First-principles data

| compound | symmetry | case | method | remark | result |
|---|---|---|---|---|---|
| Ga5Mg2 | #139 | - | DFT-r2SCAN | - | G 36 GPa; Young modulus 91 GPa |
| MnFe4Si3 | Amm2 | - | DFT-r2SCAN | - | crystallographic density Dx 6.46 g/cm³; ΔE vs. competing phases 11 meV per atom; crystal binding energy relative to isolated atoms 4.76 eV atom⁻¹; density of states at the Fermi level 0.45 per eV per atom |
| Ca8Pt7VF48 | R-3 | - | r²SCAN0 | the magnetic order is undecided | highest magnetic moment on any atom 0.79 μ_B; μ0M 0.01 T |
| RuFe3Sc2 | #194 | - | DFT-r2SCAN | - | lowest formation energy of an AB + BA antisite defect pair 0.07 eV |
| LaHf15N8 | Imm2 | - | DFT-r2SCAN | - | computed band gap 0.00 eV |
| La3NiPt | P21/m | - | DFT-r2SCAN | - | V/N 27.1 Å3/atom |
| Hf12Sn3TaO32 | C2 | - | DFT-HSE06 | - | computed band gap 0.90 eV |
| inverse spinel magnesium gallate | #74 | (001) facet | DFT-r2SCAN | - | r²SCAN adsorption energy E_ads of molecularly adsorbed H2 -0.23 eV |